1. Ru2Si in #225: HSE06 hybrid DFT energy of formation -0.14 eV per atom
2. W2Mo2Si7Ge in I4mm: HSE06 hybrid DFT energy of formation -0.40 eV per atom
3. Cd2HgAsI3 in #6: DFT (PBEsol) energy of formation -0.47 eV per atom
4. ZnAlPS in #160: PET-OMat-S (machine-learned potential) energy of formation -0.73 eV per atom
5. NaBiZr2O6 in #146: DFT (PBEsol) (remark: doubtful: two programs disagree under PBEsol) energy of formation -2.65 eV per atom
6. Ag2ZnSnS3Se in #8: vdW-DF3-opt1 energy of formation -0.41 eV per atom
7. LaCoAl5 in #123: HSE06 hybrid DFT (remark: doubtful: it includes the strain energy of another functional's geometry) energy of formation -0.34 eV per atom
8. Mg3Y2Zr in #123: DFT (PBEsol) energy of formation -0.01 eV per atom
9. Ir2PtZn4 in #65: HSE06 hybrid DFT (remark: doubtful: it includes the strain energy of another functional's geometry) energy of formation -0.36 eV per atom
10. InAu2Sb in #166: HSE06 hybrid DFT (remark: doubtful: it includes the strain energy of another functional's geometry) energy of formation -0.05 eV per atom
11. TaMoCN in #160: RPA@r²SCAN energy of formation -0.50 eV per atom
12. Cs2SnCl4I2 in #139: PET-OMAD-S (machine-learned potential) energy of formation -1.40 eV per atom